compound & space group & case & theory & remark & near-Fermi-level density of states (DOS, window half-width ≈ 0.2 eV) [states/eV per atom] \\
\hline
B2 PdCu & Pm$\bar{3}$m, cubic & (110)-oriented surface, 6.4 Å slab & LDA & doubtful & 0.767 \\
TaMo$_{4}$ & R$\bar{3}$m, rhombohedral & (0001)-oriented surface, 9.1 Å slab & PBEsol & - & 0.786 \\